DFT results

Calculations on Ti2Zn5Si (space group Pbam) with HSE06 yield a theoretical band gap of 0.00 eV.
With r2SCAN, we obtain for Co4PtNi2 (space group R3m) a lattice constant a of 2.556 Å, a unit-cell edge length c of 43.05 Å, a density of 11.21 g/cm³, an average nearest-neighbor distance of 2.474 Å and a closest atom–atom distance of 2.455 Å.
With r2SCAN-L, we obtain for a Hg-on-Cd substitution (site 5 of 6) in Cd2SSe (space group Pmm2) (1 out of 16) (remark: doubtful: it includes the strain energy of another functional's geometry) an energy of substitution of 1.18 eV.
Calculations on neutral Fe on the As site in Fe3As (space group Pm-3n) (32-atom simulation cell) with PBEsol+DMFT yield a largest long-lived d-shell local moment in the paramagnetic state of 1.869 Bohr magnetons and a maximum instantaneous local moment of a d shell of 2.396 Bohr magnetons.
Calculations on LaScCuNi3 (space group P3m1) with r2SCAN yield a density of 6.858 g/cm³, an average nearest-neighbor distance of 2.539 Å, a lattice constant a of 4.065 Å, a unit-cell edge length c of 7.168 Å, a Cu–neighbour distance averaged over the 7 closest atoms of 2.623 Å and a Ni–neighbour distance averaged over the 7 closest atoms of 2.598 Å.
With PET-OMAD-S (machine-learned potential), we obtain for Ta4GaAlC2 (space group Amm2) a volume per atom of 14.1 Å³ per atom.
Calculations on a neutral Nb vacancy defect (site 4 of 5) in Nb11W (space group Immm) (Nb-rich environment, 36 atoms per supercell) with PET-OMat-S (machine-learned potential) yield a formation energy E_f of 2.69 eV.
With r2SCAN, we obtain for the (110) surface of TlPS3 (space group Immm) (20.5 Å film) an E_vac − E_CBM of 3.83 eV.
Calculations on a Sb-on-Mo substitution in HfMoO4 (space group I4_1/amd) (1 out of 4) with r2SCAN yield a total spin moment per cell of 5 Bohr magnetons and a maximum spin magnetic moment on a single atom of 1.430 Bohr magnetons.
Calculations on LaRuSn (space group C2/m) with PET-OMAD-S (machine-learned potential) yield a compression modulus of 77 GPa.
With MACE-MPA-0 (machine-learned potential), we obtain for a neutral Zn vacancy defect (site 8 of 8) in Zn8S3Se4Te (space group Pm) (vs. pure elements, 32 atoms/cell) a formation energy E_f of 2.49 eV.
Calculations on a neutral B vacancy defect (next to 2 N) in B3NPAs (space group Cm) (24-atom simulation cell) with r2SCAN yield a maximum host-atom displacement Δr_max of 0.270 Å.
With PBEsol, we obtain for Au6AgIn2Sb (space group Cm) a DOS within ~0.4 eV of EF of 0.314 states/eV per atom.
Calculations on Lu3TeSe2H3 (space group R32) with DSH yield a theoretical band gap of 2.32 eV.
Calculations on Al2B4As3PSb2 (space group Cm) with LDA (remark: doubtful: it includes the strain energy of another functional's geometry) yield an energy relative to the composition-weighted average of AlB2P2Sb and AlB2As2Sb in their P3m1 forms of -21.36 meV/atom.
Calculations on a S-on-C substitution in Ta3Al2C (space group P4_132) (1 out of 4) with r2SCAN yield a theoretical HOMO-LUMO gap of 0.000 eV.